reaction Al(CH$_{3}$)$_{2}$BrCl* + TaBr$_{4}$* → Ta(CH$_{3}$)Br$_{4}$* + Al(CH$_{3}$)BrCl* on the Al-terminated Al$_{3}$Ta(110) surface
functional: harmonic transition-state theory on RPBE//rev-vdW-DF2
remark: only an estimate, as no saddle converged
log10 of the forward rate constant in site⁻¹ s⁻¹ at 200 °C and unit coverages: -13.8
log10 of the forward rate constant in site⁻¹ s⁻¹ at 300 °C and unit coverages: -9.3
log10 of the forward rate constant in site⁻¹ s⁻¹ at 400 °C and unit coverages: -6.1
log10 of the reverse rate coefficient in s⁻¹ per surface site at 300 °C, for unit coverages of the reacting species: -2.5